Calculated properties

[r2SCAN+rVV10] Mo(110) with half a monolayer of O adsorbed at three-fold hollows in a (2×1) pattern, surface Mo atom (bonded to O and 10 Mo, and to N of the adsorbate; 1.0 Å below the adsorbate-free surface's top heavy atom) beside intact adsorbed HNMe2, areal coverage of 0.89 per square nanometer: length of the Mo–O bond = 2.08 Å, shortest Mo-Mo bond distance = 2.61 Å, Mo-Mo bond length (max) = 3.29 Å, length of the Mo-N bond to the adsorbed species = 2.38 Å